DFT results

PBEsol ΔSCF on r2SCAN+rVV10 geometries gives a surface Hf atom (bonded to 6 O, and to C of the adsorbate; 0.8 Å below the adsorbate-free surface's top heavy atom) beside intact adsorbed AlMe3 on clean monoclinic HfO2(-111) surface (at a coverage of 0.76/nm²) (remark: its lab check passed, but had no case like this; its calibration, in a metal, may not carry over; less sure for a transition metal in a compound) a BE(Hf 4f7/2) relative to E_vac of the surface prior to adsorption (single-line experimental calibration) of 21.25 eV.
r2SCAN ΔSCF on r2SCAN+rVV10 geometries predicts that a Hf atom (in Cl3Hf; bonded to 3 Cl, and to 2 O of the surface) of reacted HfCl4 (split into Cl3HHfO (with OH from the slab, on O) and Cl (on Ge)) on Ge(100)-(2×1) slab with one OH at the same end of every dimer in a row and one H at the opposite end (at a coverage of 0.78/nm²) (remark: its lab check passed, but had no case like this; its calibration, in a metal, may not carry over; other products may be lower; less sure, as electrons probably drifted into a level that the hole pulls down; less sure for a transition metal in a compound) has a BE(Hf 4f7/2) relative to E_vac of the surface prior to adsorption (single-line experimental calibration) of 21.74 eV.
HSE06 ΔSCF on r2SCAN+rVV10 geometries gives a Hf atom (in Cl3Hf; bonded to 3 Cl, and to 2 F of the surface) of reacted HfCl4 (split into Cl3Hf (on F) and Cl (on Al)) on fluorinated α-phase Al2O3(1-102) with terminal F at 8.2 nm⁻² and bridging F at 8.2 nm⁻² (at a coverage of 0.82/nm²) (remark: its lab check passed, but had no case like this; the surface is metastable, as it has a lower form; its calibration, in a metal, may not carry over; other products may be lower; less sure for a transition metal in a compound) a BE(Hf 4f7/2) relative to E_vac of the surface prior to adsorption (single-line experimental calibration) of 26.33 eV.
RPBE ΔSCF on r2SCAN+rVV10 geometries predicts that a Hf atom (bonded to 4 O, and to 2 Cu of the surface) of intact adsorbed Hf(OtBu)4 on bare Cu(111) (coverage 0.67 per nm²) (remark: its lab check passed, but had no case like this; its calibration, in a metal, may not carry over; less sure for a transition metal in a compound) has a Hf 4f7/2 binding energy (referenced to the Fermi level, calibrated to one measured line) of 15.83 eV.
r2SCAN ΔSCF on r2SCAN+rVV10 geometries predicts that a Hf atom (in Cl3Hf; bonded to 3 Cl, and to 3 O of the surface) of reacted HfCl4 (split into Cl3Hf (on O and Y) and Cl (on Y)) on bare bixbyite Y2O3(111) (coverage 0.52 per nm²) (remark: its lab check passed, but had no case like this; its calibration, in a metal, may not carry over; other products may be lower; less sure for a transition metal in a compound) has a BE(Hf 4f7/2) relative to E_vac of the surface prior to adsorption (single-line experimental calibration) of 20.94 eV.
PBEsol ΔSCF on r2SCAN+rVV10 geometries gives a Hf atom (in Cl3Hf; bonded to 3 Cl, and to As of the surface) of the adsorbed product of the step HfCl4 → HfCl3* + Cl* on bare InAs(110) (coverage 0.64 per nm²) (remark: its lab check passed, but had no case like this; its calibration, in a metal, may not carry over; the product may have lower forms; less sure, as electrons probably drifted into a level that the hole pulls down; less sure for a transition metal in a compound) a BE(Hf 4f7/2) relative to E_vac of the surface prior to adsorption (single-line experimental calibration) of 21.48 eV.